When orthorhombic Pb3O4 (Pbam, no. 55) is calculated with DFT (r2SCAN), the specific heat at constant volume at 298 K is 0.221 J/(g K).
When Ca6N2Te3 (R-3c) is calculated with r2SCAN+rVV10 and r2SCAN, the average ħω_LO is 39 meV.